First-principles data

Crystal & Space group & System & Functional & Remark & Largest spin moment on one atom [μB] \\
\hline
PrNi2Ge2 & I4/mmm & - & SOGGA & - & 1.847 \\
TaCrAlC(10-10) surface & P63mc & 12.9 Å thick film & r²SCAN & doubtful: differences from other cells or methods may come from unequal k-meshes, smearings or other settings & 2.729 \\
Na2ZrGe2O7 & P-1 & F-for-O substitution (site 4 of 7), 1 out of 14 & r²SCAN & doubtful: differences from other cells or methods may come from unequal k-meshes, smearings or other settings & 0.145 \\
KSmF4(001) surface & Pnma & 15.3 Å thick film & PBEsol & - & 4.870 \\